Calculated properties

Calculations on Pd6Cu2B (space group Fm-3m) (+2% biaxial strain in the (001) plane) with DFT (PBEsol) yield a density of states within about 0.2 eV of the Fermi level of 0.619 states/eV per atom and a mean in-plane stress, positive in tension of 2.456 GPa. With r2SCAN meta-GGA, we obtain for Mn2RuAuSb2 (space group P-4m2) (+1% uniaxial strain along [110]) a density of states within about 0.2 eV of the Fermi level of 0.530 states/eV per atom, a spin polarisation near the Fermi level of 17.91 %, a largest spin moment on one atom of 4.060 μB, an energy relative to the unstrained cell of 0.366 meV/atom and a uniaxial stress, positive in tension of 0.602 GPa. With r2SCAN meta-GGA, we obtain for YPd<sub>6</sub>Sb (space group No. 123) (uniaxial strain ε = -2.4% along [001]) a density of states within about 0.2 eV of the Fermi level of 0.426 states/eV per atom, an energy relative to the unstrained cell of 3.343 meV/atom and a uniaxial stress, positive in tension of -2.601 GPa. Calculations on RuFe<sub>3</sub>Zn<sub>4</sub> (space group No. 123) with DFT-LDA yield a density of states within about 0.2 eV of the Fermi level of 0.818 states/eV per atom, a spin polarisation near the Fermi level of -49.49 % and a largest spin moment on one atom of 2.216 μB. Calculations on ScTiFe<sub>2</sub>C (space group No. 123) with r2SCAN meta-GGA (remark: doubtful: a missing or small moment may come from starting with too little spin, or none) yield a density of states within about 0.2 eV of the Fermi level of 1.065 states/eV per atom. Calculations on SrCaInN (space group No. 63) with SOGGA yield a density of states within about 0.2 eV of the Fermi level of 0.316 states/eV per atom. With r2SCAN meta-GGA, we obtain for MnFe<sub>2</sub>PtPd<sub>2</sub> (space group No. 12) (fixed MnFe<sub>2</sub>PtNi<sub>2</sub> cell) a density of states within about 0.2 eV of the Fermi level of 0.507 states/eV per atom, a spin polarisation near the Fermi level of -45.69 % and a largest spin moment on one atom of 3.786 μB. Calculations on BaYPdNiO<sub>5</sub> (space group No. 99) with DFT (PBEsol) yield a density of states within about 0.2 eV of the Fermi level of 0.288 states/eV per atom.